| Crystal | System | Functional | Remark | Lower limit of lg(r_TiN(100)/r_SiO2) at 350 °C | Upper end of the estimated range of log10 of the TiN(100)-to-SiO2 uptake rate ratio at 350 °C |
|---|---|---|---|---|---|
| bare TiN(100) versus amorphous SiO2 with 4.1 OH per nm² | initial uptake of HfCl4 after the inhibitor butanal (100 Pa; a layer with a one-molecule gap in each cell wherever it stays), precursor at 10 Pa | transition-state theory on r²SCAN+rVV10 (no better than guessing on published processes) | this method missed its lab check on sticking probabilities; first steps on ideal surfaces, not a film's selectivity; one patch of a glass that a learned potential made; the limits are for a further step that takes 1 s or no time; the slab has a lower form; this approach missed its lab check on selectivity; uptake on TiN(100) is rough | -2.3 | -0.4 |